According to HSEsol, the (110) monoclinic MgAg8Sn2 surface (C2/m) (7.9 Å film) has a workfunction of 4.24 eV.
At the DFT (r2SCAN) level, a (001) slab of LaSn (about 13 Å thick, with Eu for the outermost La) shows a workfunction of 3.17 eV.
At the HISS level, a (10-10) slab of Pd4Cu3Ga2 (about 7 Å thick (on the ordered crystal's own axes), with Mn for the outermost Cu) shows a workfunction of 4.27 eV.
According to r2SCAN+SOC, the (10-10) trigonal ZrNb2CN2 surface (P-3m1) (5.5 Å film) has a workfunction of 4.16 eV.